compound	system	functional	remark	net Co growth per cycle (300 °C) [atoms/nm²]	net Si growth per cycle (300 °C) [atoms/nm²]
thermal ALD of CoSi2 on Si-terminated CoSi2(111) from Co2(CO)8, then SiH4	doses: 10 Pa for 2 s then 100 Pa for 10 s, with 5 s purges	a mean-field microkinetic model on RPBE//rev-vdW-DF2 (worse than guessing on published processes)	this model missed its lab check; growth from the precursor alone may be false; the model has no sink for the precursor's carbon, so any that stays limits growth; unlimited, CVD-like growth from an endless supply of gas	2.6	4.9